| Crystal | Symmetry | System | Method | Remark | Substitution energy E_sub [eV] |
|---|---|---|---|---|---|
| Ba7Bi3O2 | I4/mmm | Sb substituting for Bi (9-fold site), 1 in 6 | DFT (r2SCAN) | - | -0.31 |
| NbAu2 | P6/mmm | Mg_Au defect, site fraction 1/18 | DFT (PBEsol) | - | 0.12 |
| tetragonal Nb4N3 | - | Hf_Nb defect (5-fold site), site fraction 1/20 | DFT (r2SCAN) | - | -1.18 |
| CdAlSbSe | R3m | Sn_Sb defect, site fraction 1/16 | PET-OMat-S (machine-learned potential) | - | 0.92 |
| Ru3Sn7 | Im-3m | Ag_Sn defect (7-fold site), site fraction 1/28 | rev-vdW-DF2 | doubtful: it includes the strain energy of another functional's geometry | 1.76 |
| In2GaAs2Sb | I-4m2 | Hf_In defect, site fraction 1/10 | hybrid DFT (HSE06) | doubtful: it includes the strain energy of another functional's geometry | 0.96 |
| LaCuO3 | R-3c | F_O defect, site fraction 1/24 | hybrid DFT (HSE06) | doubtful: the cells may differ in a second way, such as a distortion that only some of them made, so their differences needn't come from the stated change | -3.71 |
| delta′-NbN | - | Co_Nb defect, site fraction 1/24 | DFT (r2SCAN) | - | 3.20 |